Simulation summary

Formula	Symmetry	System	Theory	Site spin magnetisation (Voronoi-cell integration) [electrons]
monoclinic HfO2	P21/c	Lu on Hf's site next to Nb on Hf's site, charge +1, spin 1/2, about C1 symmetry, nucleus: Nb with 7 O at 1.89 to 2.25 Å, part of the defect, 3.7 Å from the atom with the most spin	r2SCAN on HSE06 geometries	-0.003
4H-silicon carbide	-	silver replacing silicon (Ag_{Si}), 4H polytype, charge -1, spin 1, on the hexagonal site of Si, about C3v symmetry, nucleus: C with 4 Si at 1.87 to 1.89 Å, 2.91 Å from the atom with the most spin, mean of 6 alike	r2SCAN on HSE06 geometries	0.041